{"compound": "the gas-phase protolysis BBr3 + H2O2 → BBr2OOH + HBr", "method": "ωB97X-D3(BJ)", "B-O distance (new bond in the first product) [Å]": 1.35, "B-O Mayer bond order (new bond in the first product)": 1.43, "Hirshfeld charge on the B in the first product [e]": 0.16, "H-Br distance (new bond in the second product) [Å]": 1.42, "H-Br Mayer bond order (new bond in the second product)": 0.99}